- SrPt5 (P6/mmm): r2SCAN lattice constant a 5.439 Å, lattice constant c 4.372 Å; vs experimental value: a = 5.397, c = 4.364 Å (Cu5Ca type, X-ray diffraction)